LC-ωPBE-D3(BJ)/SMD//B3LYP-D4 with no outer waters predicts that the aqueous conversion of [Ru(OH)4(H2O)2] (octahedral, triplet) to [Ru(OH)4(H2O)] (trigonal bipyramidal, singlet) (water gained or lost referenced to the liquid) (remark: not checked against measurements) has a standard-state Gibbs free energy change (25 °C) of 5.0 kJ mol⁻¹.
ωB97M-V/SMD//B3LYP-D4 with no outer waters predicts that the aqueous conversion of [Bi(CH3N5)(OH)(H2O)5]²⁺ (distorted pentagonal bipyramidal, singlet, ligand bound by 1 ring N, protonated at ring N) to [Bi(CH3N5)(OH)(H2O)4]²⁺ (pentagonal pyramidal, singlet, ligand bound by 1 ring N, protonated at ring N) (balanced by liquid water; ligand, in any protonation state: 5-aminotetrazolate) (remark: not checked against measurements) has a standard-state Gibbs free energy change (25 °C) of -1.0 kJ mol⁻¹.
r²SCAN-D4/SMD//B3LYP-D4 with no outer waters gives the aqueous conversion of [Te(C6H5O7)(OH)4]⁻ (octahedral, singlet, ligand bound by 1 alcohol O and 1 carboxyl O, protonated at carboxyl O) to [TeO(C6H6O7)(OH)3]⁻ (octahedral, singlet, ligand bound by 1 alcohol O and 1 carboxyl O, protonated at carboxyl O ×2) (balanced by liquid water; ligand, in any protonation state: citrate) (remark: not checked against measurements) a standard-state Gibbs free energy change (25 °C) of 4.2 kJ mol⁻¹.
ωB97M-V/SMD//B3LYP-D4 with no outer waters predicts that the aqueous conversion of [Cu(H2PO4)(H2O)3] (roughly tetrahedral, singlet, ligand bound by 1 phosphoryl O, protonated at phosphoryl O ×2) to [Cu(H2PO4)(H2O)] (linear, singlet, ligand bound by 1 phosphoryl O, protonated at phosphoryl O ×2) (balanced by liquid water; ligand, in any protonation state: phosphate) (remark: not checked against measurements) has a standard-state Gibbs free energy change (25 °C) of -13.6 kJ mol⁻¹.
LC-ωPBE-D3(BJ)/SMD//B3LYP-D4 with no outer waters predicts that the aqueous conversion of [Cu(C3H4N2)(H2O)5]²⁺ (octahedral, doublet, ligand bound by 1 ring N, protonated at ring N) to [Cu(C3H4N2)(H2O)4]²⁺ (square pyramidal, doublet, ligand bound by 1 ring N, protonated at ring N) (balanced by liquid water; ligand, in any protonation state: pyrazole) (remark: not checked against measurements) has a standard-state Gibbs free energy change (25 °C) of 1.0 kJ mol⁻¹.
ωB97M-V/SMD//B3LYP-D4 with no outer waters predicts that the aqueous conversion of [Cd(OH)3(H2O)]⁻ (distorted tetrahedral, singlet) to [Cd(OH)3]⁻ (trigonal planar, singlet) (water gained or lost referenced to the liquid) (remark: not checked against measurements) has a standard-state Gibbs free energy change (25 °C) of 2.3 kJ mol⁻¹.
r²SCAN-D4/SMD//B3LYP-D4 with no outer waters predicts that the aqueous conversion of [Nb(C6H6O7)(OH)3] (distorted octahedral, singlet, ligand bound by 1 alcohol O and 2 carboxyl O, protonated at carboxyl O ×2) to [Nb(C6H6O7)(OH)3(H2O)] (octahedral, singlet, ligand bound by 1 alcohol O and 1 carboxyl O, protonated at carboxyl O ×2) (balanced by liquid water; ligand, in any protonation state: citrate) (remark: not checked against measurements) has a standard-state Gibbs free energy change (25 °C) of 8.5 kJ mol⁻¹.
ωB97M-V/SMD//B3LYP-D4 with 12 explicit outer waters and a learned potential's vibrations predicts that the aqueous conversion of [TeCl5]⁻ (square pyramidal, singlet) to [TeCl5(H2O)]⁻ (octahedral, singlet) (water gained or lost referenced to the liquid) (remark: not checked against measurements; unsure by about 10 kJ/mol) has a standard-state Gibbs free energy change (25 °C) of 10.0 kJ mol⁻¹.
PBE0-D3(BJ)/SMD//B3LYP-D4 with no outer waters predicts that the aqueous conversion of [Cu(C10H12N2O8)(H2O)]³⁻ (distorted trigonal bipyramidal, singlet, ligand bound by 2 amine N and 2 carboxyl O) to [Cu(C10H12N2O8)]³⁻ (trigonal bipyramidal, singlet, ligand bound by 2 amine N and 3 carboxyl O) (balanced by liquid water; ligand, in any protonation state: ethylenediaminetetraacetate) (remark: not checked against measurements) has a standard-state Gibbs free energy change (25 °C) of -4.7 kJ mol⁻¹.
LC-ωPBE-D3(BJ)/SMD//B3LYP-D4 with no outer waters gives the aqueous conversion of [Cu(C7H6N2)(H2O)2]⁺ (distorted T-shaped, singlet, ligand bound by 1 ring N, protonated at ring N) to [Cu(C7H6N2)(H2O)3]⁺ (tetrahedral, singlet, ligand bound by 1 ring N, protonated at ring N) (balanced by liquid water; ligand, in any protonation state: benzimidazole) (remark: not checked against measurements) a standard-state Gibbs free energy change (25 °C) of 17.4 kJ mol⁻¹.
ωB97M-V/SMD//B3LYP-D4 with no outer waters gives the aqueous conversion of [Co(CHN4)(H2O)5]⁺ (octahedral, quartet, ligand bound by 1 ring N) to [Co(CHN4)(H2O)4]⁺ (trigonal bipyramidal, quartet, ligand bound by 1 ring N) (balanced by liquid water; ligand, in any protonation state: tetrazolate) (remark: not checked against measurements) a standard-state Gibbs free energy change (25 °C) of 19.7 kJ mol⁻¹.
ωB97M-V/SMD//B3LYP-D4 with 12 explicit outer waters and a learned potential's vibrations gives the aqueous conversion of [BiF(OH)(H2O)3]⁺ (square pyramidal, singlet) to [BiF(OH)(H2O)4]⁺ (pentagonal pyramidal, singlet) (water gained or lost referenced to the liquid) (remark: not checked against measurements; unsure by about 10 kJ/mol) a standard-state Gibbs free energy change (25 °C) of 6.0 kJ mol⁻¹.
PBE0-D3(BJ)/SMD//B3LYP-D4 with no outer waters predicts that the aqueous conversion of [Ni(C2H7O7P2)(H2O)5]⁺ (octahedral, triplet, ligand bound by 1 phosphoryl O, protonated at alcohol O and phosphoryl O ×3) to [Ni(C2H7O7P2)(H2O)4]⁺ (octahedral, triplet, ligand bound by 2 phosphoryl O, protonated at alcohol O and phosphoryl O ×3) (balanced by liquid water; ligand, in any protonation state: 1-hydroxyethane-1,1-diphosphonate) (remark: not checked against measurements) has a standard-state Gibbs free energy change (25 °C) of -5.5 kJ mol⁻¹.
PBE0-D3(BJ)/SMD//B3LYP-D4 with no outer waters gives the aqueous conversion of [In(C4H4O6)(H2O)4]⁺ (octahedral, singlet, ligand bound by 1 alcohol O and 1 carboxyl O, protonated at alcohol O and carboxyl O) to [In(C4H4O6)(H2O)3]⁺ (octahedral, singlet, ligand bound by 1 alcohol OH and 2 carboxyl O, protonated at alcohol O and coordinated alcohol O) (balanced by liquid water; ligand, in any protonation state: L-tartrate) (remark: not checked against measurements) a standard-state Gibbs free energy change (25 °C) of -0.5 kJ mol⁻¹.
LC-ωPBE-D3(BJ)/SMD//B3LYP-D4 with no outer waters gives the aqueous conversion of [WO2(HPO4)(H2PO4)(OH)(H2O)]²⁻ (distorted octahedral, singlet, ligand bound by 2 phosphoryl O, protonated at phosphoryl O ×3) to [WO2(H2PO4)(PO4)(H2O)]²⁻ (octahedral, singlet, ligand bound by 3 phosphoryl O, protonated at phosphoryl O ×2) (balanced by liquid water; ligand, in any protonation state: phosphate) (remark: not checked against measurements) a standard-state Gibbs free energy change (25 °C) of 15.6 kJ mol⁻¹.
r²SCAN-D4/SMD//B3LYP-D4 with no outer waters gives the aqueous conversion of [WO2(HPO4)(OH)2(H2O)]²⁻ (distorted octahedral, singlet, ligand bound by 1 phosphoryl O, protonated at phosphoryl O) to [WO2(PO4)(OH)(H2O)]²⁻ (octahedral, singlet, ligand bound by 2 phosphoryl O) (balanced by liquid water; ligand, in any protonation state: phosphate) (remark: not checked against measurements) a standard-state Gibbs free energy change (25 °C) of -1.0 kJ mol⁻¹.